| Compound | Space group | Theory | Result |
|---|---|---|---|
| Y3Mg3PdCuZn | P-6, No. 174 | DFT (r2SCAN) | magnitude of CQ(Cu) 4.95 MHz; position of the highest-frequency peak in the copper NQR spectrum 2.48 MHz; principal component of the electric field gradient at the zinc site 2.01 ×10²¹ V/m²; Zn quadrupolar asymmetry parameter ηQ 0.00; magnitude of CQ(Zn) 5.94 MHz; position of the highest-frequency peak in the zinc NQR spectrum 1.78 MHz |
| KGaZrCl6 | P42nm, No. 102 | r2SCAN+rVV10 | magnitude of CQ(Ga) 5.79 MHz; position of the highest-frequency peak in the gallium NQR spectrum 3.24 MHz; principal component of the electric field gradient at the zirconium site -1.88 ×10²¹ V/m²; Zr quadrupolar asymmetry parameter ηQ 0.75; magnitude of CQ(Zr) 8.00 MHz; position of the highest-frequency peak in the zirconium NQR spectrum 2.20 MHz |
| C12H16Cs2N12O16Zn | C2/m, No. 12 | r2SCAN+rVV10 | magnitude of CQ(Zn) 4.72 MHz; position of the highest-frequency peak in the zinc NQR spectrum 1.33 MHz |
| Ca2CoCu3Ge4 | P-4m2, No. 115 | DFT (r2SCAN) | magnitude of CQ(Co) 16.5 MHz; position of the highest-frequency peak in the cobalt NQR spectrum 3.55 MHz |